Formula  Case  Theory  Remark  Barrier to jump into a neighbouring Pd vacancy [eV]
Zn_Pd substitutional defect in amorphous Pd80Si20  avg. over sites  r2SCAN  not checked against measurements; a learned potential made the glass; some hops end in hardly any well; only 2 sites gave a value; sites were chosen for an easy hop of the host's atom  0.16